DFT results

- PdNiGeSi (P2₁), point defect Pt_Ni, 1 out of 8: DFT (PBEsol) energy of substitution -0.15 eV
- MgZnO₂ (R3̄m), point defect Cu_Zn, biaxially strained by +1% in the (0001) plane ({111} in cubic notation), substituted fraction 1/7: MACE-MPA-0 (machine-learned potential) energy of substitution 2.11 eV